Simulation summary

Within r2SCAN+U, TlFeF4 (No. 11) is found to have a volume per atom of 16.1 Å3/atom.

Bi4MoTeO12 (P21) was studied in a switching path (energies and Berry phases in r2SCAN), where its intrinsic coercive field equals 1.9 MV/cm.

Within the bands' velocities (r2SCAN, with PBEsol's spin-orbit correction), ScGeSb (No. 129) (spin-orbit: if heavy) is found to have a plasma frequency (r2SCAN, with any SOC correction) of 5.28 eV.

TaBeB (No. 187) was studied in r2SCAN, where its volumetric mass density equals 11.26 g/cm³, its energy relative to competing phases equals -82 meV/atom, its cohesive energy of the solid equals 6.71 eV atom⁻¹ and its DOS at EF equals 0.06 per eV per atom.

B1 scandium monoselenide was studied in LDA, where its spin-fluctuation repulsion μs equals 0.14.

Within r2SCAN, Ca4Mg13Al12 (I-43m) is found to have a G-modulus of 31 GPa and a tensile modulus of 78 GPa.

Within r2SCAN, Sr7LaTa4Nb2V2O24 (No. 5) is found to have a net magnetic moment μ of 0.00 μ_B/atom.

ReOs3 (P63/mmc) was studied in r2SCAN, where its volumetric mass density equals 22.21 g/cm³, its energy relative to competing phases equals -26 meV/atom, its cohesive energy of the solid equals 7.97 eV atom⁻¹ and its DOS at EF equals 0.54 per eV per atom.

Ti3GeN2 (No. 194) was studied in r2SCAN, where its volumetric mass density equals 5.83 g/cm³, its energy relative to competing phases equals 22 meV/atom, its cohesive energy of the solid equals 6.09 eV atom⁻¹ and its DOS at EF equals 0.42 per eV per atom.

Within r2SCAN, TiRe4N3 (No. 194) is found to have a calculated energy gap of 0.00 eV.

Within r2SCAN+rVV10, Pt2InBi (P-6m2) is found to have a volume per atom of 21.2 Å3/atom.

Ba4Ir6O19 (No. 197) (wavelength: 633, thickness: 10) was studied in r2SCAN, where its color coordinate a* equals 47, its colour coordinate b* equals 0.0, its C* value in CIELAB colour space equals 47, its flat-surface solar absorptance equals 60 %, its visible light transmission (VLT) at 10 nm film thickness equals 88 % and its mean absorption cross section per unit volume of a small sphere in water at wavelengths from 400 to 700 nm equals 21.3 μm² per μm³.

Within r2SCAN+D4, GeSi2Sb (No. 166) is found to have a formation energy from the elements of 0.07 eV atom⁻¹.

Within r2SCAN, the (201) facet of germanium(II) bromide (No. 136) is found to have a surface energy of 0.04 J m⁻².

Ag2HgP8 (No. 14) was studied in r2SCAN, where its formation energy from the elements equals -0.02 eV atom⁻¹.

Within r2SCAN, the (100) facet of zirconium(II) oxide (No. 221) is found to have a surface energy of 1.28 J m⁻².

Within r2SCAN, Ta3WNi4B4 (Pm) is found to have a G-modulus of 186 GPa and a tensile modulus of 462 GPa.

aluminium monotelluride (No. 166) was studied in r2SCAN+rVV10, where its volume per atom equals 31.4 Å3/atom.

tristrontium tungstate (No. 15) was studied in r2SCAN+U, where its G-modulus equals 47 GPa and its tensile modulus equals 121 GPa.

Within HSE06, Ag2ZnSiO4 (No. 14) is found to have a calculated energy gap of 2.12 eV.

Mg2PdAgGeSb (No. 11) was studied in r2SCAN+rVV10, for the best-conducting or the mean polarisation (remark: above a zero of ε1 at 1.92 eV that is too damped to count), where its lowest plasmon resonance energy (max-conductivity or avg. polarization) equals 14.35 eV.

Within r2SCAN, Ti4Ag9C3 (No. 166) is found to have a volumetric mass density of 8.30 g/cm³, an energy relative to competing phases of 33 meV/atom and a DOS at EF of 0.31 per eV per atom.

MnGeO4 (No. 65) was studied in hybrid HSE06, quasi-harmonic to first order, where its HSE06 direction-averaged linear CTE at 300 K equals 5.2 ppm/°C, its mean linear thermal expansion coefficient from 300 to 1000 K calculated with HSE06 equals 6.8 ppm/°C, its thermodynamic Grüneisen parameter at 300 K calculated with the HSE06 hybrid functional equals 1.26 and its isochoric temperature derivative of pressure at 300 K from the HSE06 hybrid functional equals 3.81 MPa/K.

Mo3SeS5 (No. 33) was studied in HSE06+D3, where its volume per atom equals 17.0 Å3/atom.